compound & symmetry & functional & volume [Å³/atom] \\
\hline
Cu2Fe2Ni & Immm, No. 71 & SevenNet-0 (machine-learned potential) & 11.4 \\
Si2CGe & P3m1 & GFN1-xTB (tight binding) & 16.5 \\